DFT results

PBEsol predicts that ScNbO4 (P-4m2) (remark: doubtful) has an electron band mass of 0.60 m_0.
r²SCAN gives orthorhombic BaHfSn2O7 (Imma) an electron band mass of 0.34 m_0.